Computed values

Q: What does DD-r2SCAN give for W$_\text{Hf}$–Va$_\text{Hf}$ in m-hafnium oxide (net spin 2 μB at charge +2 and 1 μB at charge +1) (remark: the same atoms are lower as another defect; the pair isn't bound at some charges; such values missed their lab check)?
A: The Franck–Condon shift d$_{FC}$ in charge state +2, from the geometry of charge state +1 is 1.49 eV, the S$_{HR}$ in charge state +2, from the geometry of charge state +1 is 46, the effective phonon energy at charge +2, +2/+1 configuration coordinate is 28 meV, the Franck–Condon shift d$_{FC}$ in charge state +1, from the geometry of charge state +2 is 1.67 eV, the S$_{HR}$ in charge state +1, from the geometry of charge state +2 is 51 and the effective phonon energy at charge +1, +2/+1 configuration coordinate is 29 meV.

Task: estimate the HSE06 result for C$_\text{O}$–Li$_\text{i}$ in alpha-quartz silica in P3$_{2}$21, #154 (net spin 1 μB at charge +2 and 2 μB at charge +1, in a metastable form at charge +2) (remark: one charge is never the lowest (negative U); it has rearranged away from the named sites; the pair isn't bound at some charges; such values missed their lab check).
Answer: Franck–Condon shift d$_{FC}$ in charge state +2, from the geometry of charge state +1 1.55 eV and Franck–Condon shift d$_{FC}$ in charge state +1, from the geometry of charge state +2 1.09 eV